| Compound | Space group | Method | Bulk modulus K [GPa] |
|---|---|---|---|
| Cd<sub>5</sub>Hg<sub>5</sub>S<sub>8</sub>Te<sub>2</sub> | #81 | r2SCAN+rVV10 | 57 |